First-principles data

With HSE06 at r²SCAN's lattice, we obtain for As on Ga's site next to interstitial H in zinc-blende GaAs in F-43m (charge +1, C3v symmetry) a H–As bond length at the defect (64-site supercell, single k-point) of 1.536 Å.